anisotropic Eliashberg theory in r²SCAN run on Tc3YSi2 (Cmcm), spin-orbit: if heavy finished: superconducting temperature by anisotropic Eliashberg theory in r2SCAN, with any correction for spin-orbit coupling = 3.1 K
r2SCAN run on GaAgTeS (Pna21) finished: bulk modulus = 55 GPa
a model fitted to full electron-phonon transport (PBEsol, on bands fitted to HSE06's) run on SnGeO3 (R-3), carriers: holes finished: best power factor with holes, as a mean over directions, by a model fitted to full matrix elements = 4.9 μW/(cm K²)
a learned potential, Reuss's bound at 300 K, on a structure that the potential relaxed and DFT didn't run on MgNi2In (Fm-3m) finished: Reuss bulk modulus at 300 K by a learned potential = 108.0 GPa
r2SCAN run on IrTiLiSi (F-43m) finished: shear modulus = 102 GPa, Young's modulus = 257 GPa
r²SCAN+rVV10 run on TiTl4O3S (P21/m) finished: calculated least direct gap = 1.84 eV
r²SCAN+rVV10 run on Ba3Sb2As2 (Fdd2) finished: net moment = 0.0 μB/atom
r2SCAN run on BiLa2Rb4SbF16 (P1) finished: shear modulus = 21 GPa, Young's modulus = 54 GPa
r2SCAN run on BeAg2GeS4 (I-4) finished: density-of-states mass of the electrons = 0.25 mₑ, density-of-states mass of the holes = 3.49 mₑ, electrons' least distance to the next band, among the states near their edge = 0.92 eV, electron mass in the lightest direction = 0.26 mₑ, electron mass in the heaviest direction = 0.26 mₑ, distance from the electrons' edge to the other spin's = 0.00 eV
r2SCAN run on Mg7Zn3F20 (Pmn21) finished: energy of formation = -3.5 eV/atom
r²SCAN+rVV10 run on AuPrO2 (R-3m) finished: energy of formation = -2.3 eV/atom
r2SCAN run on IrOs3Ba2B4 (P-4m2) finished: volume = 18 Å³/atom